1. Ba3Mg2Bi4 (space group C2/m): HSE06 with spin-orbit coupling theoretical band gap 0.00 eV
2. alpha-BaZn2P2: hybrid DFT (HSE06) theoretical band gap 0.94 eV
3. SrMo2O5(SeO3)2 (space group P-1, no. 2): hybrid DFT (HSE06) theoretical band gap 4.07 eV
4. Sc17NbMo3O36 (space group P1, no. 1): hybrid DFT (HSE06) theoretical band gap 1.68 eV
5. Cd4Te2SeS (space group I-4): HSE06 with spin-orbit coupling theoretical band gap 1.37 eV
6. fluorite-type CoSi2 (space group Fm-3m): DFT (r2SCAN) theoretical band gap 0.00 eV
7. YInSe3 (space group Cmc21): hybrid DFT (HSE06) theoretical band gap 2.19 eV
8. Hg8Cd3PtTe8S4 (space group Cm, no. 8): hybrid DFT (HSE06) theoretical band gap 0.50 eV
9. ordered MgSiSb0.5P1.5 (space group C2, no. 5): hybrid DFT (HSE06) theoretical band gap 1.60 eV
10. NaAgGa2Al8S16 (space group I-4m2, no. 119): hybrid DFT (HSE06) theoretical band gap 3.18 eV
11. CdAl2SnAs4 (space group I-42m, no. 121): HSE06+D3 theoretical band gap 1.65 eV
12. Fe2CoAl (space group P4/nmm, no. 129): DFT (r2SCAN) theoretical band gap 0.00 eV
13. γ-copper(I) bromide (space group F-43m, no. 216): hybrid DFT (HSE06) theoretical band gap 2.16 eV [experiment: band gap 2.94 eV (cubic, 300 K, direct)]
14. TaNb2O6 (space group P42/mnm, no. 136): hybrid DFT (HSE06) theoretical band gap 0.43 eV
15. Cu8Sn3MoSe4S8 (space group Cm, no. 8): r2SCANh theoretical band gap 1.02 eV
16. LuTi15O32 (space group P-4m2, no. 115): r2SCANh theoretical band gap 0.30 eV